1. Zn₀.₆₂₅Cd₀.₃₁₂₅Mg₀.₀₆₂₅S₀.₁₂₅Te₀.₈₇₅–cadmium selenide heterointerface on GaSb(001): HSE06 + spin-orbit coupling conduction band offset of CdSe with respect to Zn₀.₆₂₅Cd₀.₃₁₂₅Mg₀.₀₆₂₅S₀.₁₂₅Te₀.₈₇₅ -0.978 eV, valence band offset of Zn₀.₆₂₅Cd₀.₃₁₂₅Mg₀.₀₆₂₅S₀.₁₂₅Te₀.₈₇₅ with respect to CdSe 0.699 eV, calculated band gap E_g of Zn₀.₆₂₅Cd₀.₃₁₂₅Mg₀.₀₆₂₅S₀.₁₂₅Te₀.₈₇₅ 1.666 eV, calculated band gap E_g of CdSe 1.388 eV
2. I4̄2d silver aluminum telluride (110)/P6₃/mmc molybdenum diselenide (0001) junction: r²SCAN+rVV10 work of separation W_sep 0.21 J/m2, minimum atom–atom distance between film and substrate 3.48 Å, dipole potential step across the interface -0.09 eV
3. NiRe gate electrode on amorphous zirconia: r²SCAN with HSE06 band edges (remark: a learned potential made the glass; doubtful) p-type barrier height 3.549 eV
4. F as an interstitial at the interface of NiSi0.5Ge0.5(010) on Si0.5Ge0.5(001), 0.81×10¹⁴ per cm²: r²SCAN (remark: another sort of site lies lower; a nearly equal site gives another shift; an idealized interface; this method failed its lab check) bulk-to-interface segregation energy ΔE_seg (Si₀.₅Ge₀.₅ bulk reference) -0.94 eV, bulk-to-interface segregation energy ΔE_seg (NiSi₀.₅Ge₀.₅ bulk reference) -2.23 eV